Compound, System, Method, Remark, Result
gaseous CuF2⁺, "triplet, cation of: copper difluoride", ωB97X-D3(BJ), a ground state's spin is unsure, Cu partial atomic charge (Hirshfeld) 1.15 e; least positive fluorine partial atomic charge (Hirshfeld) -0.18 e; most positive fluorine Hirshfeld atomic charge 0.03 e; Hirshfeld spin on Cu 0.96; min. Hirshfeld spin on one F atom 0.36; highest F Hirshfeld spin population 0.69
gaseous CuF(vtms)⁺, "doublet, rearranged, cation of: fluoro(vinyltrimethylsilane)copper", ωB97X-D3(BJ), -, Cu partial atomic charge (Hirshfeld) 0.73 e; F partial atomic charge (Hirshfeld) -0.35 e; Hirshfeld spin on Cu 0.60; Hirshfeld spin on F 0.19
gaseous CuCp(thf)⁺, "doublet, cation of: (cyclopentadienyl)(tetrahydrofuran)copper", ωB97X-D3(BJ), -, Cu partial atomic charge (Hirshfeld) 0.53 e; q_Hirshfeld(Cp) 0.18 e; Hirshfeld charge on the tetrahydrofuran ligand 0.29 e; Hirshfeld spin on Cu 0.31; Hirshfeld spin population of the cyclopentadienyl (Cp) group 0.66; Hirshfeld spin population on the tetrahydrofuran ligand 0.02
gaseous Cu(OH)(dmap)⁻, "singlet, rearranged, anion of: (1-dimethylamino-2-propoxo)(hydroxo)copper", ωB97X-D3(BJ), -, Cu partial atomic charge (Hirshfeld) 0.17 e
gaseous Cu(NHMe), name: (methylamido)copper, ωB97X-D3(BJ), -, Cu partial atomic charge (Hirshfeld) 0.36 e; Hirshfeld charge on the methylamido ligand -0.36 e
gaseous CuF(OH)⁺, "triplet, cation of: fluoro(hydroxo)copper", ωB97X-D3(BJ), a ground state's spin is unsure, Cu partial atomic charge (Hirshfeld) 1.01 e; F partial atomic charge (Hirshfeld) -0.27 e; charge on the hydroxy group from Hirshfeld population analysis 0.26 e; Hirshfeld spin on Cu 0.83; Hirshfeld spin on F 0.22; Hirshfeld fragment spin population ρ_spin of the hydroxo ligand 0.94
gaseous Cu(NH3)⁻, "singlet, anion of: amminecopper", ωB97X-D3(BJ), the ion is at best metastable, Cu partial atomic charge (Hirshfeld) -0.88 e; Hirshfeld charge of the ammine ligand -0.11 e
gaseous CuCl(NCMe)⁺, "doublet, cation of: (acetonitrile)chlorocopper", ωB97X-D3(BJ), -, Cu partial atomic charge (Hirshfeld) 0.68 e; Cl partial atomic charge (Hirshfeld) 0.01 e; Hirshfeld charge on the acetonitrile ligand 0.31 e; Hirshfeld spin on Cu 0.43; Hirshfeld spin on Cl 0.55; Hirshfeld spin population on the acetonitrile ligand 0.02